Calculated properties

* trigonal PtSrBa (P3m1), (11-20) facet, 6.6 Å film: HSE03 (remark: doubtful: it includes the strain energy of another functional's geometry) specific surface energy 0.5 J/m²
* tetragonal ordered Mg0.2Cd0.8S (I-4m2), neutral native Cd interstitial (Cd_i), 30-atom cell, from the pure elements: PBEsol E_f 2.8 eV
* hexagonal ZnSc3N2 (P6_3/mmc), Mg-for-Zn substitution (Mg_Zn), 1 in 8: r2SCAN energy of substitution 0.5 eV
* tetragonal AlRh2Sc3 (P4/mmm), (110) facet, 4.6 Å film: HSE06 (remark: doubtful: it includes the strain energy of another functional's geometry) specific surface energy 1.5 J/m²
* MnIr4 (I4/m): PBEsol+SOC (remark: not the ground state) electronic density of states near the Fermi level (within about 0.2 eV) 1.004 states/eV per atom, largest single-site spin moment (m_max) 2.745 μ_B, maximum magnitude of the site-projected orbital moment 0.136 μ_B
* IrNb, film with its surfaces parallel to the (101) planes, about 9 Å thick: MGGAC calculated electronic band gap 0.0 eV
* Zr7In (Fm-3m), neutral Zr interstitial, 32-atom cell: OFR2 electronic density of states near the Fermi level (within about 0.4 eV) 1.261 states/eV per atom
* rhombohedral HgCa2I4 (R-3m), 2D sheet, 2 layers: SCAN+rVV10 cleaving energy 0.1 J/m²